GaAs in F-43m, Te on the As sublattice at the Ga-terminated core of the Frank partial dislocation of vacancy character, 1/3⟨111⟩ partial dislocation, line along ⟨110⟩, fault in the (111) plane, core configuration of lowest energy found, periodic images of the defect 16.0 Å apart along the line by r2SCAN (remark: this method missed its lab check in Si; includes the potential of a charged line, which depends on the cell) → binding energy to the dislocation in charge state +1 (positive = attractive) 0.40 eV
Ge in Fd-3m, gallium replacing germanium at the Shockley partial of 90° character, Burgers vector 1/6⟨112⟩, line along ⟨110⟩, glide plane (111), core structure: glide set, with the single-period reconstruction, one defect per 16.1 Å of line by HSE06 on r2SCAN geometries (remark: the same calculation in r2SCAN missed its lab check in Si; an electronic state is unsure) → binding energy to the dislocation in charge state -1 (positive = attractive) 0.25 eV
ZnO in P63mc, Zn-site Hg at an a+c mixed threading dislocation (TMD), 1/3⟨11-23⟩(1-100) slip system, dislocation line along [0001], lowest-energy core configuration found, 1 defect per 10.4 Å of dislocation length by HSE06 on r2SCAN geometries (remark: the same calculation in r2SCAN missed its lab check in Si; may not be converged with the cell's size) → binding energy to the dislocation in charge state 0 (positive = attractive) 0.80 eV
SiC in F-43m, substitutional Mg on the Si site at a perfect screw dislocation, Burgers vector 1/2⟨110⟩, line along ⟨110⟩, core structure: glide set, reconstructed with a double period, one defect per 12.3 Å of line by HSE06 on r2SCAN geometries (remark: the same calculation in r2SCAN missed its lab check in Si) → dislocation binding energy with the Fermi level at the middle of the band gap, positive if attractive, defect charge -1 in the bulk and 0 at the dislocation core 1.98 eV, binding energy to the dislocation in charge state 0 (positive = attractive) 2.30 eV, binding energy to the dislocation in charge state -1 (positive = attractive) 1.91 eV, binding energy to the dislocation in charge state -2 (positive = attractive) 1.27 eV
AlN in P63mc, N-site As at a c-type TSD, [0001] Burgers vector, [0001] line, energetically preferred core among those found, defect–defect distance along the line 10.0 Å by r2SCAN (remark: this method missed its lab check in Si; the core shifts or is rebuilt, so it depends on the defects' spacing) → dislocation binding energy for a Fermi level 1.18 eV above the valence band maximum, positive if attractive 6.28 eV, dislocation binding energy for a Fermi level 3.33 eV above the valence band maximum, positive if attractive 5.24 eV
BN in F-43m, substitutional V on the B site at a perfect screw dislocation, b = 1/2⟨110⟩, ξ ∥ ⟨110⟩, lowest-energy core among those found, 10.2 Å of line per defect by dielectric-dependent r2SCAN hybrid on r2SCAN geometries (remark: the same calculation in r2SCAN missed its lab check in Si) → binding energy to the dislocation in charge state 0 (positive = attractive) 2.06 eV
GaN in P63mc, interstitial Na at the threading edge (a-type) dislocation, Burgers vector 1/3⟨11-20⟩, line along [0001], glide plane (1-100), core structure: 8 ring, one defect per 10.4 Å of line by HSE06 on r2SCAN geometries (remark: the same calculation in r2SCAN missed its lab check in Si; the clean core has a lower form, which was corrected for; the core shifts or is rebuilt, so it depends on the defects' spacing) → dislocation binding energy for a Fermi level 0.65 eV above the valence band maximum, positive if attractive 3.87 eV, dislocation binding energy for a Fermi level 2.84 eV above the valence band maximum, positive if attractive 5.15 eV
Pt in Fm-3m, indium replacing platinum at the pure edge (1/2)⟨110⟩ dislocation, b = 1/2⟨110⟩, line direction ⟨112⟩, slip plane (111), defect spacing of 9.6 Å along the line by r2SCAN on PBEsol geometries (remark: this method missed its lab check in other metals) → binding energy to the dislocation (positive = attractive) 0.46 eV
Ta in Im-3m, Ta-site Sc impurity at the mixed dislocation (b = 1/2⟨111⟩, character angle 71°), b = 1/2⟨111⟩, line direction ⟨111⟩, slip plane (110), defect spacing of 8.5 Å along the line by r2SCAN on PBEsol geometries (remark: this method missed its lab check) → binding energy to the dislocation (positive = attractive) 0.58 eV
InP in F-43m, N_P at the P core of the 90° Shockley partial dislocation, Burgers vector 1/6⟨112⟩, line along ⟨110⟩, glide plane (111), core structure: glide set, with the double-period reconstruction, one defect per 16.7 Å of line by r2SCAN (remark: this method missed its lab check in Si) → binding energy to the dislocation in charge state 0 (positive = attractive) 0.68 eV
AlAs in F-43m, V_Al at the As core of the 30° Shockley partial dislocation, Burgers vector 1/6⟨112⟩, line along ⟨110⟩, glide plane (111), core structure: glide set, with its core atoms paired along the line, one defect per 16.1 Å of line by dielectric-dependent r2SCAN hybrid on r2SCAN geometries (remark: the same calculation in r2SCAN missed its lab check in Si; includes the potential of a charged line, which depends on the cell) → binding energy to the dislocation in charge state -2 (positive = attractive) 1.32 eV
Ag in Fm-3m, palladium replacing silver at the pure edge (1/2)⟨110⟩ dislocation, b = 1/2⟨110⟩, line direction ⟨112⟩, slip plane (111), defect spacing of 9.9 Å along the line by r2SCAN on PBEsol geometries (remark: this method missed its lab check) → binding energy to the dislocation (positive = attractive) 0.03 eV
BAs in F-43m, Ge on B's site at the B core of the 30° Shockley partial, Burgers vector 1/6⟨112⟩, line along ⟨110⟩, glide plane (111), core structure: glide set, with its core atoms paired along the line, one defect per 13.5 Å of line by r2SCAN (remark: this method missed its lab check in Si; includes the potential of a charged line, which depends on the cell) → dislocation binding energy for a Fermi level 0.11 eV above the valence band maximum, positive if attractive 0.98 eV, dislocation binding energy for a Fermi level 0.7 eV above the valence band maximum, positive if attractive 0.98 eV
Si in Fd-3m, substitutional Pd on the Si site at a perfect screw dislocation, Burgers vector 1/2⟨110⟩, line along ⟨110⟩, core structure: glide set, reconstructed with a double period, one defect per 15.4 Å of line by HSE06 on r2SCAN geometries (remark: the same calculation in r2SCAN missed its lab check) → dislocation binding energy for a Fermi level 0.22 eV above the valence band maximum, positive if attractive 1.74 eV, dislocation binding energy for a Fermi level 0.95 eV above the valence band maximum, positive if attractive 1.80 eV
CdTe in F-43m, In on Cd's site at the Te core of the 30° Shockley partial, Burgers vector 1/6⟨112⟩, line along ⟨110⟩, glide plane (111), lowest core structure found, one defect per 18.5 Å of line by r2SCAN (remark: this method missed its lab check in Si; includes the potential of a charged line, which depends on the cell) → dislocation binding energy for a Fermi level 0.51 eV above the valence band maximum, positive if attractive 0.49 eV, dislocation binding energy for a Fermi level 1.12 eV above the valence band maximum, positive if attractive 0.49 eV
GaP in F-43m, interstitial Cu at the P core of the Lomer edge dislocation, Burgers vector 1/2⟨110⟩, line along ⟨110⟩, glide plane (001), core structure: 5/7 ring, one defect per 15.4 Å of line by HSE06 on r2SCAN geometries (remark: the same calculation in r2SCAN missed its lab check in Si; may be much too strong, as the cell's other dislocations add to the shear; includes the potential of a charged line, which depends on the cell; the crystal between the cell's cores is strongly sheared) → binding energy to the dislocation in charge state +1 (positive = attractive) 0.09 eV, binding energy to the dislocation in charge state -1 (positive = attractive) 2.32 eV
Nb in Im-3m, Nb-site Ti impurity at the screw dislocation (b = 1/2⟨111⟩), dislocation with b = 1/2⟨111⟩ lying along ⟨111⟩, defect–image distance 8.5 Å along the line by r2SCAN on PBEsol geometries (remark: this method missed its lab check in other metals) → binding energy to the dislocation (positive = attractive) 0.12 eV
GaSb in F-43m, interstitial H at the Sb core of the 90° Shockley partial, Burgers vector 1/6⟨112⟩, line along ⟨110⟩, glide plane (111), core structure: glide set, with the double-period reconstruction, one defect per 17.3 Å of line by r2SCAN (remark: this method missed its lab check in Si; includes the potential of a charged line, which depends on the cell) → dislocation binding energy with the Fermi level at the middle of the band gap, positive if attractive, defect charge +1 in the bulk and -1 at the dislocation core 0.99 eV, binding energy to the dislocation in charge state -1 (positive = attractive) 1.19 eV
C in Fd-3m, S replacing C at the 90° Lomer dislocation, Burgers vector 1/2⟨110⟩, line along ⟨110⟩, glide plane (001), core structure: 5/7 ring, one defect per 10.1 Å of line by HSE06 on r2SCAN geometries (remark: the same calculation in r2SCAN missed its lab check in Si; the crystal between the cell's cores is strongly sheared) → dislocation binding energy with the Fermi level at the middle of the band gap, positive if attractive, defect charge +1 in the bulk and 0 at the dislocation core 5.85 eV, binding energy to the dislocation in charge state +2 (positive = attractive) 3.25 eV, binding energy to the dislocation in charge state +1 (positive = attractive) 5.18 eV, binding energy to the dislocation in charge state 0 (positive = attractive) 6.86 eV, binding energy to the dislocation in charge state -1 (positive = attractive) 8.24 eV
Au in Fm-3m, S_i at the 1/2⟨110⟩ 60° dislocation, b = 1/2⟨110⟩, line direction ⟨110⟩, slip plane (111), defect spacing of 8.7 Å along the line by PBEsol (remark: the same calculation in r2SCAN missed its lab check in other metals) → binding energy to the dislocation (positive = attractive) 1.64 eV